DFT results

Calculations on Sm-type yttrium (R3̄m, no. 166) with DFT (r2SCAN) yield a Fermi-level density of states of 0.78 per eV per atom.